When Sr2Mg16In in R3m is calculated with DFT (r2SCAN), the magnetization M is 0.00 μ_B/atom. When TiTaN in P4/nmm is calculated with DFT (r2SCAN), the magnetization M is 0.00 μ_B/atom. When the (01-15) facet of TiV2C2 in R-3m is calculated with DFT (r2SCAN), the E_surf is 2.26 J/m2. When Na3P in P63/mmc is calculated with r2SCAN's bands fitted to HSE06's (with spin-orbit coupling), the E_g of the adopted band structure in HSE06 with spin-orbit interaction is 1.39 eV. We ran Boltzmann equation in r2SCAN+U, with La's mass set to 32 on La3FeO6 in Cmc2_1 (temperature: 300, mass of: La, mass: 32.0) and found that its mean fractional linewidth ⟨Γ/ω⟩ at room temperature from the phonon BTE (r2SCAN+U, one element assigned a different mass) is 2.00 %, its κ_C/(κ_P + κ_C) at room temperature (phonon BTE, r2SCAN+U, mass substitution on one element) is 15.02 %, its 4ph share of the total scattering rate of heat-carrying phonons at room temperature (r2SCAN+U phonon BTE, mass substitution on one element) is 7.3 % and its phonon MFP at 50% κ_L accumulation at room temperature from the r2SCAN+U BTE with the atomic mass of one element modified is 25.6 nm. We ran hybrid DFT (HSE06) on CaMg2Sb2 in P-3m1 and found that its theoretical E_gap is 1.34 eV. We ran r2SCAN+rVV10 on AgCdVO4 in Pnma and found that its crystal density is 6.03 g/cm^3, its decomposition energy ΔE_d (compound minus competing phases) is -25 meV/atom and its cohesive energy per atom is 4.76 eV/atom. When the (10-14) facet of Sc2BiSe in R-3m is calculated with r2SCAN+rVV10, the E_surf is 0.62 J/m2.